First-principles data

BiSiTe3 (space group P-31m) by r²SCAN+rVV10 -> E_form -0.22 eV/atom